Compound & Space group & System & Theory & Remark & Result \\
\hline
underdense amorphous InGaZnO$_4$ of density 5.53 g/cm³ & - & Ga atom (bonded to 4 O; 3.13 Å from the defect) at interstitial H (charge -1; as a hydroxyl; nearest metals In at 2.6 Å, In at 2.7 Å, In at 2.9 Å, Ga at 3.1 Å and In at 3.3 Å) & DFT-r2SCAN & such values missed their lab check; a learned potential made the glass; metals trap two of the electrons, and in HSE06 such forms are almost never as stable as charge +1 & quadrupole coupling C_Q of ⁷¹Ga 15.8 MHz; field-gradient asymmetry η 0.58 \\
the aqueous cleavage of the Si-N bond of Si(NHSiH3)(NH2)2-NH2 (a cluster model of silicon nitride) by HF with H3O⁺ & - & 3 further explicit waters, etchant at 1 mol/L, its parts already together, associative path & PBE0-D3(BJ)/SMD//B3LYP-D4 & this method missed its lab check; ωB97M-V's Si-N barriers are far below those from measured etch rates & Gibbs energy barrier at 25 °C (largest rise from the reactants or any minimum reached first) 35.6 kJ/mol; log10 of the Eyring rate per bond in s⁻¹ (25 °C, 1 mol/L of preassociated etchant) 6.6 \\
isolated Ag adatom on Ag(111) & - & - & transition-state theory on RPBE with r2SCAN+rVV10's prefactor & the same calculation in r2SCAN+rVV10 missed its lab check on barriers; only a scale, as the barrier is under 3 kT & rate per path of hopping in the easiest direction (25 °C) 1.7e+11 s⁻¹; rate per path of hopping in the easiest direction (100 °C) 2.5e+11 s⁻¹; rate per path of hopping in the easiest direction (250 °C) 4.1e+11 s⁻¹; rate per path of hopping in the easiest direction (400 °C) 5.3e+11 s⁻¹ \\
S at the Σ11 (332)[1-10] symmetric tilt grain boundary in fcc Cu & - & interstitial, 3.34 solute atoms per nm² & r2SCAN + Landauer transport & this method missed its lab check on pure metals' clean boundaries; may not be converged & specific resistance added to the clean boundary's 0.28 fΩ m²; specific resistance 0.462 fΩ m²; mean electron reflection probability 34.2 %; Landauer conductance per area 0.7390 ×10¹⁵ S/m² \\
monoclinic HfO2 & P21/c & Al on Hf's site, charge -1, no free-carrier scattering, 1e20 defects/cm³, axes a < b < c & r2SCAN + T-matrix and Boltzmann transport & this method missed its lab check on dopants that give free carriers; the defect's scattering is probably a little low; the host's anharmonic force constants fit less well than usual & lattice thermal conductivity at 300 K (along a) 11.3 W/(m K); lattice thermal conductivity at 300 K (along b) 12.4 W/(m K); lattice thermal conductivity at 300 K (perpendicular to a and b) 9.71 W/(m K) \\
a-In–Ga–Zn–O with cation ratio In:Ga:Zn = 3:2:1 & - & O atom (neighbours In at 2.13 Å (which has 4 O), In at 2.25 Å (5 O), In at 2.27 Å (5 O), In at 2.39 Å (6 O), In at 2.63 Å (4 O); 3.08 Å from the defect) at an O vacancy holding one H (charge -1; as H on metal; the missing O was bonded to 2 In and 1 Zn; nearest metals In at 2.0 Å, Zn at 2.3 Å, In at 2.5 Å, Ga at 2.8 Å and Ga at 3.4 Å) & LAK ΔSCF on r2SCAN geometries & not checked against measurements; a learned potential made the glass; it may ionize in a larger cell; metals trap two of the electrons, and in HSE06 such forms are almost never as stable as charge +1; without the cell's charged background, about 0.2 eV higher per unit of positive charge & core-level O 1s binding-energy shift (relative to its element's mean in the defect-free film) -0.67 eV \\
alpha-Al2O3 & R-3c & interstitial Al, charge -2, spin 1/2, about C3 symmetry, nucleus: O with 4 Al at 1.85 to 1.94 Å, 1.89 Å from the atom with the most spin, mean of 3 alike & DFT-HSE06 & the state is in doubt & principal ¹⁷O hyperfine value (smallest in size) -40.1 MHz; principal ¹⁷O hyperfine value (middle in size) -40.4 MHz; principal ¹⁷O hyperfine value (largest in size) -61.8 MHz; core-polarization part of the isotropic ¹⁷O hyperfine coupling 4.94 MHz \\
ZB AsGa & - & interstitial Na atom & r2SCAN with HSE06 band edges & a lower state may be missing & highest stable charge 1 e; lowest stable charge 0.00 e \\
OH-terminated m-ZrO$_2$(-111) (4.5 bridging OH nm⁻²) & - & N atom (in C7H12HfNO; bonded to 2 C and Hf, and to Zr of the surface) of the adsorbed product of the step O-Hf(C5H5)(NMe2)2* + H2O → O-Hf(C5H5)(NMe2)(OH)* + HNMe2 (earlier: HfCp(NMe2)3 binds at O-H and loses NMe2 as HNMe2), surface coverage 0.75 nm⁻² & PBEsol ΔSCF on r2SCAN+rVV10 geometries & not checked against measurements; the product may have lower forms & core-level N 1s binding-energy shift (relative to N bonded to 2 C and Hf in gaseous HfCp(NMe2)3) -0.11 eV \\
Mo(110) with 8.0 O per nm² on its terrace & - & etch step *MoO2 + *O → MoO3(g) (the Mo is an adatom, and takes O from the terrace), 1.12 nm² cell & RPBE//r2SCAN+rVV10 & not checked against measurements; a higher saddle may lie on the way; the saddle may be that of another motion & activation barrier 0.69 eV; reverse barrier (from the adsorbed products) 0.34 eV; overall barrier (largest rise from any state to a later one, desorption included) 3.20 eV \\
reaction cyclo[C(CH(CH3)2)CHCH2C(CH3)CHCH]* → cymene* + H* on Ru(10-11) & - & cymene: p-cymene & rev-vdW-DF2 & the saddle is mainly another motion than the bond's breaking & C-H distance in the transition state (breaking bond) 1.12 Å; magnitude of the transition state's imaginary frequency (rigid slab) 152 cm-1; net Bader charge on the adsorbate in the transition state -0.36 e; zero-point correction to the forward barrier -0.01 eV \\
breaking of the Si-O bond in a cluster model of SiO$_2$, Si(OSiH$_3$)$_3$-OH, on reaction with H$_3$PO$_4$ in the aqueous phase & - & associative pathway, 3 additional explicit waters, etchant concentration 1 mol/L & r2SCAN-D4/SMD//B3LYP-D4 & this method missed its lab check & Gibbs energy of the reactant complex relative to the separated reactants (25 °C) 13.7 kJ/mol; Gibbs energy of the first transition state relative to the separated reactants (Si-O forms, 25 °C) 53.0 kJ/mol; Gibbs energy of the first intermediate relative to the separated reactants (adduct, 25 °C) 46.5 kJ/mol; Gibbs energy of the second transition state relative to the separated reactants (H transfer, 25 °C) 60.1 kJ/mol; Gibbs energy of the second intermediate relative to the separated reactants (adduct, 25 °C) 54.3 kJ/mol; Gibbs energy of the third transition state relative to the separated reactants (Si-O breaks, 25 °C) 58.3 kJ/mol \\